bixbyite In2O3 (Ia-3), Os on In's site, charge +3, spin 1, on the In site with 6 O at a mean 2.19 Å, about C2 symmetry, nucleus: Os with 6 O at 1.85 to 2.08 Å, part of the defect and with the most spin
functional: r²SCAN on HSE06 geometries
remark: transition-metal guests' couplings missed their lab check; the orbital term is left out, and may be large; the isotropic part lacks core polarization; in a test radical the isotropic part was over 25% off the all-electron value
axial ¹⁸⁹Os hyperfine coupling b (A∥ = a + 2b): 23.4 MHz

tetragonal SrTiO3 (I4/mcm), Os on Ti's site, charge +2, spin 1, about C1 symmetry, nucleus: Os with 6 O at 1.87 to 1.96 Å, part of the defect and with the most spin
functional: r²SCAN on HSE06 geometries
remark: transition-metal guests' couplings missed their lab check; some of the distortion may be the host's own; the orbital term is left out, and may be large; the isotropic part lacks core polarization; in a test radical the isotropic part was over 25% off the all-electron value
axial ¹⁸⁹Os hyperfine coupling b (A∥ = a + 2b): 33.3 MHz

monoclinic zirconium oxide, Os_Zr defect, charge +3, spin 1/2, about C1 symmetry, nucleus: Os with 7 O at 1.82 to 2.20 Å, part of the defect and with the most spin
functional: DD-PBE0 on HSE06 geometries
remark: transition-metal guests' couplings missed their lab check; the orbital term is left out, and may be large; the isotropic part lacks core polarization
axial ¹⁸⁹Os hyperfine coupling b (A∥ = a + 2b): 78.7 MHz